Computed values

HfBi2 (P4/nmm) by DFT-PBEsol → density of states N(E) averaged over approximately E$_F$ ± 0.4 eV 0.387 states/eV per atom, Voigt–Reuss–Hill shear modulus 34.05 GPa, Hill-averaged Young's modulus 89.62 GPa, C$_{11}$ 114.1 GPa, C$_{12}$ 87.01 GPa, C$_{13}$ 43.12 GPa
SmCoSi (No. 129) by PBEsol+SOC → density of states N(E) averaged over approximately E$_F$ ± 0.4 eV 2.660 states/eV per atom, maximum site-projected spin moment 5.435 μ_B, largest magnitude of the atomic orbital moment μ$_L$ 1.698 μ_B
Ir$_3$Si$_2$ (No. 164) by rSCAN → density of states N(E) averaged over approximately E$_F$ ± 0.4 eV 0.202 states/eV per atom
AgAu (No. 57), 2 + 2 superlattice by DFT-PBEsol → density of states N(E) averaged over approximately E$_F$ ± 0.4 eV 0.295 states/eV per atom, ν$_{VRH}$ 0.387, longitudinal wave velocity of the polycrystalline aggregate 3.553 km/s, aggregate shear-wave velocity V$_S$ 1.525 km/s, θ$_D$ from elastic constants 200.1 K
ScZrP2 (R-3m) by DFT (LDA) → density of states N(E) averaged over approximately E$_F$ ± 0.4 eV 0.376 states/eV per atom
MnFeCoGa (No. 119), 3 + 3 superlattice by DFT-r2SCAN → density of states N(E) averaged over approximately E$_F$ ± 0.4 eV 0.578 states/eV per atom, spin polarisation of the electronic states near the Fermi level -35.22 %, maximum site-projected spin moment 3.695 μ_B
W$_3$Au (No. 223) by LDA+SOC → density of states N(E) averaged over approximately E$_F$ ± 0.4 eV 0.719 states/eV per atom
ZrTiSi (No. 129), 1 + 1 superlattice by DFT-HSE06 → density of states N(E) averaged over approximately E$_F$ ± 0.4 eV 0.640 states/eV per atom, Voigt–Reuss–Hill shear modulus 46.70 GPa, Hill-averaged Young's modulus 124.2 GPa, C$_{11}$ 141.0 GPa, C$_{12}$ 110.8 GPa, C$_{13}$ 79.93 GPa
WCrNi (No. 74) by AM05 → density of states N(E) averaged over approximately E$_F$ ± 0.4 eV 1.104 states/eV per atom
Mo$_3$MnIn$_2$C$_2$ (No. 156) by DFT-r2SCAN → density of states N(E) averaged over approximately E$_F$ ± 0.4 eV 0.540 states/eV per atom, spin polarisation of the electronic states near the Fermi level -19.21 %, maximum site-projected spin moment 2.497 μ_B
CoSnPb (P4/mbm), 1 + 1 superlattice by DFT-HSE06 → density of states N(E) averaged over approximately E$_F$ ± 0.4 eV 0.426 states/eV per atom
Nb$_5$V$_5$Cr$_2$ (No. 47), 1 + 1 superlattice by optPBE-vdW → density of states N(E) averaged over approximately E$_F$ ± 0.4 eV 1.312 states/eV per atom
Pt2TeSeS2 (P3m1, No. 156), 2 + 2 superlattice by r²SCAN+rVV10 → density of states N(E) averaged over approximately E$_F$ ± 0.4 eV 0.223 states/eV per atom
PdAuIn$_3$ (No. 13), 2 + 2 superlattice by DFT-PBEsol → density of states N(E) averaged over approximately E$_F$ ± 0.4 eV 0.296 states/eV per atom
Er2SbSe (R-3m) by DFT-r2SCAN (remark: doubtful: the cells may be in different spin or electronic states, so their differences needn't come from the stated change) → density of states N(E) averaged over approximately E$_F$ ± 0.4 eV 1.435 states/eV per atom, spin polarisation of the electronic states near the Fermi level -94.11 %, maximum site-projected spin moment 2.529 μ_B
RhZn$_2$Ga (No. 11) by DFT-PBEsol → density of states N(E) averaged over approximately E$_F$ ± 0.4 eV 0.346 states/eV per atom
MgAlY$_6$C$_2$ (No. 123), 1 + 1 superlattice by DFT-PBEsol → density of states N(E) averaged over approximately E$_F$ ± 0.4 eV 0.764 states/eV per atom, Voigt–Reuss–Hill shear modulus 52.69 GPa, Hill-averaged Young's modulus 128.3 GPa, ν$_{VRH}$ 0.218, longitudinal wave velocity of the polycrystalline aggregate 5.806 km/s, aggregate shear-wave velocity V$_S$ 3.487 km/s
AlB2-type NbB2 (P6/mmm) by DFT-PBEsol → density of states N(E) averaged over approximately E$_F$ ± 0.4 eV 0.336 states/eV per atom, Voigt–Reuss–Hill shear modulus 216.8 GPa, Hill-averaged Young's modulus 524.9 GPa, C$_{11}$ 615.4 GPa, C$_{12}$ 124.6 GPa, C$_{13}$ 196.6 GPa [lab value: Young's modulus = 637.43 GPa (293 K)]
AgInS2 (R-3m) by DFT-PBEsol (remark: doubtful: the average over energy may be far from the value at the Fermi level itself, and can even change the other way) → density of states N(E) averaged over approximately E$_F$ ± 0.4 eV 0.243 states/eV per atom
LaRh$_2$Si$_2$N (No. 139) by TM → density of states N(E) averaged over approximately E$_F$ ± 0.4 eV 0.396 states/eV per atom
TaRuSi (No. 187) by mBEEF → density of states N(E) averaged over approximately E$_F$ ± 0.4 eV 0.492 states/eV per atom
VPd$_2$ (No. 71) by DFT-r2SCAN → density of states N(E) averaged over approximately E$_F$ ± 0.4 eV 0.798 states/eV per atom, Voigt–Reuss–Hill shear modulus 81.42 GPa, Hill-averaged Young's modulus 216.7 GPa, ν$_{VRH}$ 0.331, longitudinal wave velocity of the polycrystalline aggregate 5.575 km/s, aggregate shear-wave velocity V$_S$ 2.805 km/s
HfZrTi$_2$Ge$_8$ (No. 25), 2 + 2 superlattice by rMS-RPBEl (remark: doubtful: the k-mesh, or the interpolation on it, may be too coarse) → density of states N(E) averaged over approximately E$_F$ ± 0.4 eV 0.331 states/eV per atom
MgCo$_2$In (No. 123) by LAK → density of states N(E) averaged over approximately E$_F$ ± 0.4 eV 0.591 states/eV per atom
ZrTiNi$_2$Pd$_2$ (No. 35), 2 + 2 superlattice by TM → density of states N(E) averaged over approximately E$_F$ ± 0.4 eV 0.753 states/eV per atom
MnIr$_2$Co (No. 123) by vdW-DF-C09 → density of states N(E) averaged over approximately E$_F$ ± 0.4 eV 1.089 states/eV per atom, spin polarisation of the electronic states near the Fermi level 40.09 %, maximum site-projected spin moment 2.392 μ_B
HfPd$_2$Cu (No. 123) by r²SCAN+rVV10 → density of states N(E) averaged over approximately E$_F$ ± 0.4 eV 0.771 states/eV per atom
Ta$_2$Ti$_2$WRu$_3$ (No. 123), 4 + 4 superlattice by DFT-r2SCAN → density of states N(E) averaged over approximately E$_F$ ± 0.4 eV 0.602 states/eV per atom
BaNiS3 (P63/mmc) by OFR2 → density of states N(E) averaged over approximately E$_F$ ± 0.4 eV 0.414 states/eV per atom
Cu$_2$AlB$_2$ (No. 65) by r²SCAN-L → density of states N(E) averaged over approximately E$_F$ ± 0.4 eV 0.295 states/eV per atom
TiRh$_2$Si (No. 139) by DFT-PBEsol → density of states N(E) averaged over approximately E$_F$ ± 0.4 eV 0.547 states/eV per atom
Ag2Au (P-3m1) by DFT (LDA) → density of states N(E) averaged over approximately E$_F$ ± 0.4 eV 0.259 states/eV per atom